Crystal; Case; Functional; Remark; log₁₀ of the upper-bound high-pressure-limit rate coefficient in s⁻¹ at 200 °C; log₁₀ of the upper-bound high-pressure-limit rate coefficient in s⁻¹ at 300 °C; log₁₀ of the upper-bound high-pressure-limit rate coefficient in s⁻¹ at 400 °C
gas-phase reaction SiF3(NMe2) → SiF3 + NMe2; -; a collision-limit estimate on ωB97M-V//PBE0-D3(BJ); not checked against measurements; -29.9; -21.3; -15.3
gas-phase reaction BiF2 → BiF + F; -; a collision-limit estimate on ωB97M(2)//PBE0-D3(BJ); "not checked against measurements; spin-orbit coupling is treated only roughly"; -24.6; -17.6; -12.7
gas-phase reaction SBr2 → SBr + Br; -; a collision-limit estimate on ωB97M(2)//PBE0-D3(BJ); not checked against measurements; -6.4; -2.5; 0.2
gas-phase reaction Al(guan)3 → Al(guan)2 + guan; guan: N,N'-diisopropyl-2-dimethylamidoguanidinato; a collision-limit estimate on ωB97M-V//PBE0-D3(BJ); not checked against measurements; -28.1; -19.2; -13.0
the gas-phase reaction [YF3]2 → 2 YF3; -; a collision-limit estimate on CCSD(T)//PBE0-D3(BJ); not checked against measurements; -10.8; -5.7; -2.2
gas-phase reaction Rh(iPr-amd)(chd) → Rh(iPr-amd) + chd; chd: 1,3-cyclohexadiene, iPr-amd: N,N'-diisopropylacetamidinato; a collision-limit estimate on ωB97M-V//PBE0-D3(BJ); "not checked against measurements; unsure, as CCSD(T) disagrees; a ground state's spin is unsure"; -12.2; -6.5; -2.5
gas-phase reaction WF4Cl2 → WF3Cl2 + F; -; a collision-limit estimate on ωB97M(2)//PBE0-D3(BJ); not checked against measurements; -28.0; -19.9; -14.2
gas-phase reaction TaCl4(OEt) → TaCl4 + OEt; -; a collision-limit estimate on ωB97M(2)//PBE0-D3(BJ); not checked against measurements; -24.6; -16.9; -11.4
gas-phase reaction InH3(OH2) → InH3 + H2O; -; a collision-limit estimate on r2SCAN-D4//PBE0-D3(BJ); not checked against measurements; 10.1; 11.0; 11.6
gas-phase reaction BEt2 → BEt + Et; -; a collision-limit estimate on CCSD(T)//PBE0-D3(BJ); not checked against measurements; -12.8; -7.2; -3.3
the gas-phase reaction CuCl(PF3) → CuCl + PF3; -; a collision-limit estimate on PBE0-D3(BJ); not checked against measurements; 0.7; 3.7; 5.8
gas-phase reaction RhCl(cod) → RhCl + cod; cod: 1,5-cyclooctadiene; a collision-limit estimate on CCSD(T)//PBE0-D3(BJ); "not checked against measurements; spin-orbit coupling is treated only roughly"; -20.6; -13.6; -8.7
gas-phase reaction CuCp(thf) → CuCp + THF; thf: tetrahydrofuran; a collision-limit estimate on ωB97M-V//PBE0-D3(BJ); not checked against measurements; 6.8; 8.8; 10.2
gas-phase reaction Hf(SiCl3)(NMe2)3 → Hf(NMe2)3 + SiCl3; -; a collision-limit estimate on r2SCAN-D4//PBE0-D3(BJ); not checked against measurements; -14.9; -8.8; -4.5
the gas-phase reaction [CuF]2 → 2 CuF; -; a collision-limit estimate on ωB97M-V//PBE0-D3(BJ); "not checked against measurements; unsure, as CCSD(T) disagrees"; -2.4; 0.8; 3.0
gas-phase reaction InMe2(NHMe) → InMe2 + NHMe; -; a collision-limit estimate on PBE0-D3(BJ); not checked against measurements; -11.2; -5.9; -2.3
gas-phase reaction Mo(O)Et4 → Mo(O)Et3 + Et; -; a collision-limit estimate on PBE0-D3(BJ); not checked against measurements; 7.7; 10.0; 11.7
gas-phase reaction HfCp2Me2 → HfCpMe2 + Cp; -; a collision-limit estimate on r2SCAN-D4//PBE0-D3(BJ); not checked against measurements; -23.4; -15.6; -10.1
the gas-phase reaction NHI2 → NI2 + H; -; a collision-limit estimate on ωB97M(2)//PBE0-D3(BJ); not checked against measurements; -23.3; -16.4; -11.4
the gas-phase reaction Fe(CO)4(SMe2) → Fe(CO)3(SMe2) + CO; -; a collision-limit estimate on CCSD(T)//PBE0-D3(BJ); "not checked against measurements; a ground state's spin is unsure; a large T1 diagnostic"; 3.0; 5.9; 8.0
gas-phase reaction Ti(SMe)4 → Ti(SMe)3 + SMe; -; a collision-limit estimate on ωB97M-V//PBE0-D3(BJ); "not checked against measurements; unsure, as CCSD(T) disagrees"; -10.8; -5.6; -2.0
gas-phase reaction [AlH2(NEt2)]2 → 2 AlH2(NEt2); -; a collision-limit estimate on r2SCAN-D4//PBE0-D3(BJ); not checked against measurements; -5.1; -0.6; 2.5
gas-phase reaction Fe(MeCp)2 → Fe(MeCp) + MeCp; -; a collision-limit estimate on ωB97M-V//PBE0-D3(BJ); "not checked against measurements; unsure, as CCSD(T) disagrees; a ground state's spin is unsure"; -23.7; -15.6; -9.9
the gas-phase reaction Al2Me6 → 2 AlMe3; -; a collision-limit estimate on ωB97M(2)//PBE0-D3(BJ); not checked against measurements; 10.7; 12.0; 13.0